When trigonal InSnS3 in #162 is calculated with HSE06+D3(BJ), the calculated smallest direct gap is 1.922 eV.